Simulation summary

A C dangling bond (backed by three C, a C on a Si site of the top layer) with N in place of the C (charge +1; spin moment 1 μB; 1.1 Å into the 4H-SiC from the interface at the Si face (0001) of 4H-SiC; nearest its centre are N at 0.0 Å, C at 1.5 Å and C at 1.5 Å) in a stack of SiO2 on 4H-SiC(0001) and (000-1) (model 4) was studied in PBEsol on HSE06 geometries (remark: atoms' shifts narrowly missed their lab check; one small model of the interface), where its defect-induced initial-state C 1s binding-energy shift averaged over 3 atoms 1.5 Å from the defect center equals 1.64 eV, its defect-induced initial-state Si 2p binding-energy shift averaged over 3 atoms 2.8 Å from the defect center equals 0.64 eV, its defect-induced C 1s BE shift in the initial-state approximation (one atom, 2.8 Å from the defect center) equals 0.58 eV, its defect-induced initial-state Si 2p binding-energy shift averaged over 4 atoms 3.0 Å from the defect center equals 0.62 eV, its defect-induced initial-state Si 2p binding-energy shift averaged over 2 atoms 3.1 Å from the defect center equals 0.60 eV and its defect-induced initial-state O 1s binding-energy shift averaged over 3 atoms 3.6 Å from the defect center equals 0.44 eV.